At the DFT (PBE) level, LaYO3 (P3m1) shows a formation energy from the elements of -3.4 eV/atom.